- tetragonal SnIn6Ca (space group P4/mmm), V_In^{×} defect (site 2 of 2), pure-element reservoirs, 32-atom supercell: PBEsol (remark: doubtful) ΔEf 0.70 eV
- monoclinic Ga2AlLi3S6 (space group Cm): PBEsol computed band gap Eg 1.40 eV
- trigonal Pd3Mg2Sb (space group P-3m1): PBEsol ΔEf -0.65 eV per atom
- orthorhombic InLa2(010) surface (space group Pnma), d_slab = 5.5 Å: PBEsol electron work function 2.98 eV